{"formula": "zirconium silicon telluride (ZrSiTe)", "sg": "P4/nmm, tetragonal", "xc": "LDA", "net magnetic moment [μB/atom]": 0.00}